Simulation summary

Q: What does an optimally tuned hybrid (PBE-based, with a spin-orbit correction) give for orthorhombic HfSn2O6 (#58)?
A: The computed optimally tuned hybrid-functional separation between the lowest direct gap and the fundamental gap is 0.00 eV.

Q: What does an optimally tuned hybrid (PBE-based) give for cubic Li3VS4 (#215)?
A: The computed optimally tuned hybrid-functional separation between the lowest direct gap and the fundamental gap is 0.30 eV, the tuned percentage of short-range HF exchange is 27.2 % and the mean-square spread of the Wannier orbital chosen for optimal tuning is 2.02 Å².

Task: estimate the an optimally tuned hybrid (PBE-based) result for monoclinic Mg4H(BH4)7 (#8).
Answer: computed optimally tuned hybrid-functional separation between the lowest direct gap and the fundamental gap 0.15 eV, tuned percentage of short-range HF exchange 53.5 % and mean-square spread of the Wannier orbital chosen for optimal tuning 4.83 Å²

Q: What does an optimally tuned hybrid (PBE-based, with a spin-orbit correction) give for rhombohedral TlMgVO4 (#146)?
A: The computed optimally tuned hybrid-functional separation between the lowest direct gap and the fundamental gap is 0.40 eV.

Q: What does an optimally tuned hybrid (PBE-based) give for trigonal KN3 (#152)?
A: The computed optimally tuned hybrid-functional separation between the lowest direct gap and the fundamental gap is 0.09 eV, the tuned percentage of short-range HF exchange is 43.1 % and the mean-square spread of the Wannier orbital chosen for optimal tuning is 2.37 Å².

Q: What does an optimally tuned hybrid (PBE-based, with a spin-orbit correction) give for rhombohedral Tl3SbS3 (#160)?
A: The computed optimally tuned hybrid-functional separation between the lowest direct gap and the fundamental gap is 0.25 eV.

Q: What does an optimally tuned hybrid (PBE-based, with a spin-orbit correction) give for rhombohedral CsPF6 (#166)?
A: The computed optimally tuned hybrid-functional separation between the lowest direct gap and the fundamental gap is 0.00 eV.

Q: What does an optimally tuned hybrid (PBE-based, with a spin-orbit correction) give for Ba2IF3 (P-3m1)?
A: The computed optimally tuned hybrid-functional separation between the lowest direct gap and the fundamental gap is 0.00 eV.

Q: What does an optimally tuned hybrid (PBE-based, with a spin-orbit correction) give for orthorhombic Be(NH2)Br (#20)?
A: The computed optimally tuned hybrid-functional separation between the lowest direct gap and the fundamental gap is 0.00 eV.

Q: What does an optimally tuned hybrid (PBE-based) give for cristobalite-type BPO4 (I-4)?
A: The computed optimally tuned hybrid-functional separation between the lowest direct gap and the fundamental gap is 0.26 eV, the tuned percentage of short-range HF exchange is 37.7 % and the mean-square spread of the Wannier orbital chosen for optimal tuning is 1.31 Å².

Q: What does an optimally tuned hybrid (PBE-based, with a spin-orbit correction) give for orthorhombic OsSi3P3H (#36)?
A: The computed optimally tuned hybrid-functional separation between the lowest direct gap and the fundamental gap is 0.25 eV.

Q: What does an optimally tuned hybrid (PBE-based) give for triclinic LiPSO6 (#1)?
A: The computed optimally tuned hybrid-functional separation between the lowest direct gap and the fundamental gap is 0.12 eV, the tuned percentage of short-range HF exchange is 39.4 % and the mean-square spread of the Wannier orbital chosen for optimal tuning is 0.91 Å².

Task: estimate the an optimally tuned hybrid (PBE-based) result for matteuccite (NaHSO4·H2O).
Answer: computed optimally tuned hybrid-functional separation between the lowest direct gap and the fundamental gap 0.00 eV, tuned percentage of short-range HF exchange 44.2 % and mean-square spread of the Wannier orbital chosen for optimal tuning 3.00 Å²

Task: estimate the an optimally tuned hybrid (PBE-based, with a spin-orbit correction) result for orthorhombic K2ZnS2 (#72).
Answer: computed optimally tuned hybrid-functional separation between the lowest direct gap and the fundamental gap 0.00 eV

Q: What does an optimally tuned hybrid (PBE-based) give for tetragonal CaSO4 (#141)?
A: The computed optimally tuned hybrid-functional separation between the lowest direct gap and the fundamental gap is 0.00 eV, the tuned percentage of short-range HF exchange is 41.3 % and the mean-square spread of the Wannier orbital chosen for optimal tuning is 3.00 Å².

Task: estimate the an optimally tuned hybrid (PBE-based, with a spin-orbit correction) result for orthorhombic La4O4Se3 (#38).
Answer: computed optimally tuned hybrid-functional separation between the lowest direct gap and the fundamental gap 0.00 eV

Q: What does an optimally tuned hybrid (PBE-based, with a spin-orbit correction) give for triclinic IrSBr5 (#2)?
A: The computed optimally tuned hybrid-functional separation between the lowest direct gap and the fundamental gap is 0.06 eV.

Task: estimate the an optimally tuned hybrid (PBE-based, with a spin-orbit correction) result for monoclinic LiInS2 (#6).
Answer: computed optimally tuned hybrid-functional separation between the lowest direct gap and the fundamental gap 0.00 eV

Q: What does an optimally tuned hybrid (PBE-based, with a spin-orbit correction) give for Sr5(BO3)3Cl (C2221)?
A: The computed optimally tuned hybrid-functional separation between the lowest direct gap and the fundamental gap is 0.12 eV.

Task: estimate the an optimally tuned hybrid (PBE-based, with a spin-orbit correction) result for orthorhombic RbBePO4 (#33).
Answer: computed optimally tuned hybrid-functional separation between the lowest direct gap and the fundamental gap 0.00 eV

Q: What does an optimally tuned hybrid (PBE-based, with a spin-orbit correction) give for baddeleyite-type NbON (#14)?
A: The computed optimally tuned hybrid-functional separation between the lowest direct gap and the fundamental gap is 0.12 eV.

Task: estimate the an optimally tuned hybrid (PBE-based, with a spin-orbit correction) result for tetragonal NaInTe2 (#140).
Answer: computed optimally tuned hybrid-functional separation between the lowest direct gap and the fundamental gap 0.32 eV

Q: What does an optimally tuned hybrid (PBE-based) give for Li2TiSiO5 (P4/nmm)?
A: The computed optimally tuned hybrid-functional separation between the lowest direct gap and the fundamental gap is 0.36 eV, the tuned percentage of short-range HF exchange is 26.5 % and the mean-square spread of the Wannier orbital chosen for optimal tuning is 1.15 Å².

Task: estimate the an optimally tuned hybrid (PBE-based, with a spin-orbit correction) result for tetragonal MgAl2Te4 (#111).
Answer: computed optimally tuned hybrid-functional separation between the lowest direct gap and the fundamental gap 0.00 eV